First-principles data

Within PBEsol, Sc2InYN4 (scandium indium yttrium nitride) (space group P2/m, no. 10) is found to have a lowest zone-centre optic mode frequency (negative when imaginary) of 114.6 cm^-1. SrAu2Zn (space group R-3m) (on the lattice of SrRh2Zn) was studied in WC, where its density of electronic states g(E) within roughly 0.2 eV on either side of the Fermi level equals 0.390 states/eV per atom and its Fermi velocity averaged over the Fermi surface equals 7.924 10⁵ m/s. ZnAl4P4S (space group R3m) was studied in r²SCAN+SOC, where its calculated Eg equals 1.91 eV. Within MACE-MPA-0 (machine-learned potential), the La-Er-In compound LaEr2In (space group P4/mmm, no. 123) is found to have a lowest zone-centre optic mode frequency (negative when imaginary) of 66.54 cm^-1. the Sc-Ir-In-Al compound Sc3IrIn2Al3 (space group P-62m, no. 189) was studied in PET-OMAD-S (machine-learned potential), where its lowest zone-centre optic mode frequency (negative when imaginary) equals 100.5 cm^-1. Within r²SCAN, Zn4MgSe2Te3 (space group R3m, no. 160) (-1% uniaxial strain along [1-100]) is found to have an atomic volume of 27.0 Å^3/atom. Within PET-OMat-S (machine-learned potential), Mg2ZnCdIn2 (space group P-4m2) is found to have an atomic volume of 24.2 Å^3/atom. Within r²SCAN, HgSiF6 (space group R-3) is found to have an atomic volume of 12.5 Å^3/atom. Within PET-OMat-S (machine-learned potential), cubic V3Si is found to have a ΔEf of -0.47 eV atom⁻¹. In experiments on it, the formation enthalpy is -0.39028 eV/atom (298 K). Within PBEsol, Rb3KS2 (rubidium potassium sulfide) (space group P-4m2, no. 115) is found to have a lowest zone-centre optic mode frequency (negative when imaginary) of 52.24 cm^-1, a mean electronic dielectric constant ε∞ of 3.247, a n∞ (orientational average) of 1.802 and a ne − no of 0.001. Within WC, Pt2CdGa (space group P4/mmm) is found to have a density of electronic states g(E) within roughly 0.2 eV on either side of the Fermi level of 0.330 states/eV per atom and a Fermi velocity averaged over the Fermi surface of 7.435 10⁵ m/s. Within DD-RSH-CAM+SOC, Al2Mg2S3Te2 (space group P-3m1, no. 164) (at 4.5 GPa) is found to have a calculated minimum direct band gap of 3.997 eV. WPt4Pd (space group Pmmm) was studied in r²SCAN, where its atomic volume equals 15.2 Å^3/atom. Cd2HgZnSe4 (cadmium mercury zinc selenide) (space group R3m, no. 160) was studied in PET-MAD-S 1.6 (machine-learned potential), where its atomic volume equals 27.5 Å^3/atom. Within r²SCAN, Ca2Li2AsP (space group P-4m2, no. 115) is found to have a crystallographic density Dx of 2.341 g/cc, a ⟨dNN⟩ of 2.824 angstrom, a unit-cell parameter a of 4.645 angstrom, a unit cell dimension c of 6.571 angstrom and a mean bond length at the Li site for 4-fold coordination of 2.845 angstrom. Within AM05, MnNi3Ga2 (space group P-3m1) (-0.75% biaxial strain in the (0001) plane) is found to have a density of electronic states g(E) within roughly 0.2 eV on either side of the Fermi level of 0.593 states/eV per atom, a spin polarization around the Fermi energy of -24.01 % and a maximum site-projected spin moment of 3.304 μB.